Computed values

amorphous phase of InGaZnO₄ (270 K/ps quench), O atom (bonded to 1 Ga and 2 Zn; 2.02 Å from the defect) at interstitial H (charge +1; as a hydroxyl; nearest metals Zn at 2.6 Å, Ga at 2.7 Å, In at 2.7 Å, Zn at 2.7 Å and Zn at 2.8 Å) by r2SCAN (remark: not checked against measurements; a learned potential made the glass; without the cell's charged background, about 0.2 eV higher per unit of positive charge; with the core hole its sign may differ) → initial-state O 1s binding-energy shift (relative to its element's mean in the defect-free film) 0.12 eV, initial-state O 1s binding-energy shift (relative to the same atom without the defect) 0.28 eV
a-InGaZnO (In:Ga:Zn = 1:3:6), O atom (bonded to 1 In, 1 Ga and 1 Zn; 1.53 Å from the defect) at an O vacancy (charge +2; the missing O was bonded to 1 In and 3 Zn; nearest metals Zn at 2.2 Å, In at 2.4 Å, Zn at 2.8 Å, Ga at 3.0 Å and Zn at 3.0 Å) by r2SCAN (remark: not checked against measurements; a learned potential made the glass; without the cell's charged background, about 0.2 eV higher per unit of positive charge; with the core hole its sign may differ) → initial-state O 1s binding-energy shift (relative to its element's mean in the defect-free film) 0.18 eV, initial-state O 1s binding-energy shift (relative to the same atom without the defect) 0.19 eV
In-Zn-O in the amorphous phase (In:Zn at. ratio 1:1), O atom (bonded to 3 In and 1 Zn; 3.42 Å from the defect) at interstitial H (charge +1; as a hydroxyl; nearest metals Zn at 2.4 Å, Zn at 2.6 Å, In at 2.6 Å, In at 2.8 Å and In at 3.0 Å) by r2SCAN (remark: not checked against measurements; a learned potential made the glass; without the cell's charged background, about 0.2 eV higher per unit of positive charge; with the core hole its sign may differ) → initial-state O 1s binding-energy shift (relative to its element's mean in the defect-free film) 0.17 eV, initial-state O 1s binding-energy shift (relative to the same atom without the defect) 0.11 eV
a-InGaZnO (In:Ga:Zn = 3:1:1), O atom (bonded to 1 In, 2 Ga and 1 Zn; 3.40 Å from the defect) at an O vacancy holding one H (charge +1; as H on metal; the missing O was bonded to 2 In and 1 Zn; nearest metals In at 1.8 Å, Zn at 1.9 Å, In at 2.1 Å, In at 3.3 Å and Zn at 3.4 Å) by r2SCAN (remark: not checked against measurements; a learned potential made the glass; includes a lasting rearrangement of the glass; without the cell's charged background, about 0.2 eV higher per unit of positive charge; with the core hole its sign may differ) → initial-state O 1s binding-energy shift (relative to its element's mean in the defect-free film) 0.16 eV, initial-state O 1s binding-energy shift (relative to the same atom without the defect) 0.02 eV
a-InGaZnO (In:Ga:Zn = 2:1:1), O atom (bonded to 2 In and 1 Ga; 2.38 Å from the defect) at an O vacancy (charge +2; the missing O was bonded to 3 In and 1 Zn; nearest metals Zn at 2.1 Å, In at 2.2 Å, In at 2.8 Å, In at 2.9 Å and Ga at 3.1 Å) by r2SCAN (remark: not checked against measurements; a learned potential made the glass; includes a lasting rearrangement of the glass; without the cell's charged background, about 0.2 eV higher per unit of positive charge; with the core hole its sign may differ) → initial-state O 1s binding-energy shift (relative to its element's mean in the defect-free film) -0.15 eV, initial-state O 1s binding-energy shift (relative to the same atom without the defect) 0.04 eV
amorphous In-Ga-Zn oxide (In:Ga:Zn = 1:1:4), O atom (bonded to 4 Zn; 3.11 Å from the defect) at an O vacancy (charge 0; the missing O was bonded to 1 Ga and 3 Zn; nearest metals Zn at 1.5 Å, Ga at 1.6 Å, Zn at 2.2 Å, Zn at 2.6 Å and Zn at 2.8 Å) by r2SCAN (remark: not checked against measurements; a learned potential made the glass; includes a lasting rearrangement of the glass; with the core hole its sign may differ) → initial-state O 1s binding-energy shift (relative to its element's mean in the defect-free film) -0.32 eV, initial-state O 1s binding-energy shift (relative to the same atom without the defect) -0.16 eV
amorphous In-Ga-Zn oxide (In:Ga:Zn = 4:2:3), O atom (bonded to 2 In and 2 Zn; 2.46 Å from the defect) at an O vacancy holding one H (charge -1; as H on metal; the missing O was bonded to 2 In and 1 Zn; nearest metals In at 1.7 Å, In at 2.1 Å, Zn at 2.1 Å, In at 3.4 Å and In at 3.5 Å) by r2SCAN (remark: not checked against measurements; a learned potential made the glass; metals trap two of the electrons, and in HSE06 such forms are almost never as stable as charge +1; without the cell's charged background, about 0.2 eV higher per unit of positive charge; with the core hole its sign may differ) → initial-state O 1s binding-energy shift (relative to its element's mean in the defect-free film) 0.31 eV, initial-state O 1s binding-energy shift (relative to the same atom without the defect) 0.24 eV
a-InGaZnO (In:Ga:Zn = 2:1:2), O atom (bonded to 1 In, 1 Ga and 2 Zn; 3.21 Å from the defect) at interstitial H (charge -1; as H on metal; nearest metals Zn at 1.6 Å, Zn at 1.7 Å, Ga at 2.8 Å, Zn at 3.3 Å and Ga at 3.3 Å) by r2SCAN (remark: not checked against measurements; a learned potential made the glass; usually not the lowest form at this charge; without the cell's charged background, about 0.2 eV higher per unit of positive charge; with the core hole its sign may differ) → initial-state O 1s binding-energy shift (relative to its element's mean in the defect-free film) 1.00 eV, initial-state O 1s binding-energy shift (relative to the same atom without the defect) 0.16 eV
amorphous In-Ga-Zn oxide (In:Ga:Zn = 1:2:1), O atom (bonded to 2 In and 1 Ga; 3.37 Å from the defect) at an O vacancy (charge +2; the missing O was bonded to 1 In and 2 Ga; nearest metals In at 1.8 Å, Ga at 1.9 Å, Ga at 2.2 Å, Ga at 3.5 Å and Zn at 3.7 Å) by r2SCAN (remark: not checked against measurements; a learned potential made the glass; includes a lasting rearrangement of the glass; without the cell's charged background, about 0.2 eV higher per unit of positive charge; with the core hole its sign may differ) → initial-state O 1s binding-energy shift (relative to its element's mean in the defect-free film) -0.70 eV, initial-state O 1s binding-energy shift (relative to the same atom without the defect) -0.05 eV
In-Zn-O in the amorphous phase (In:Zn at. ratio 1:3), O atom (bonded to 4 Zn; 3.76 Å from the defect) at interstitial H (charge -1; as a hydroxyl; nearest metals Zn at 2.2 Å, Zn at 2.3 Å, Zn at 2.4 Å, Zn at 2.6 Å and In at 2.8 Å) by r2SCAN (remark: not checked against measurements; a learned potential made the glass; it may ionize in a larger cell; metals trap two of the electrons, and in HSE06 such forms are almost never as stable as charge +1; without the cell's charged background, about 0.2 eV higher per unit of positive charge; with the core hole its sign may differ) → initial-state O 1s binding-energy shift (relative to its element's mean in the defect-free film) 0.09 eV, initial-state O 1s binding-energy shift (relative to the same atom without the defect) -0.08 eV
a-InGaZnO (In:Ga:Zn = 4:1:1), O atom (bonded to 4 In; 3.18 Å from the defect) at an O vacancy holding one H (charge +1; as H on metal; the missing O was bonded to 3 In and 1 Zn; nearest metals Zn at 1.9 Å, In at 2.1 Å, In at 2.2 Å, In at 2.4 Å and In at 3.6 Å) by r2SCAN (remark: not checked against measurements; a learned potential made the glass; without the cell's charged background, about 0.2 eV higher per unit of positive charge; with the core hole its sign may differ) → initial-state O 1s binding-energy shift (relative to its element's mean in the defect-free film) 0.20 eV, initial-state O 1s binding-energy shift (relative to the same atom without the defect) 0.12 eV
a-InGaZnO (In:Ga:Zn = 3:1:2), O atom (bonded to 2 In and 1 Zn; to 2 In and 2 Zn without the defect; 2.70 Å from the defect) at an O vacancy holding two H (charge +2; as one H on metal and a hydroxyl; the missing O was bonded to 1 In, 1 Ga and 2 Zn; nearest metals Zn at 1.7 Å, Ga at 2.0 Å, Zn at 2.1 Å, In at 3.0 Å and Ga at 3.4 Å) by r2SCAN (remark: not checked against measurements; a learned potential made the glass; includes a lasting rearrangement of the glass; without the cell's charged background, about 0.2 eV higher per unit of positive charge; with the core hole its sign may differ) → initial-state O 1s binding-energy shift (relative to its element's mean in the defect-free film) -0.09 eV, initial-state O 1s binding-energy shift (relative to the same atom without the defect) -0.67 eV